When KRbMgZn2Se4 (Cm, no. 8) is calculated with AM05 (remark: doubtful: it includes the strain energy of another functional's geometry), the energy of mixing ΔE_mix (reference states: Rb2MgZn2Se4 and K2MgZn2Se4, both in space group C2/m) is 1.598 meV per atom.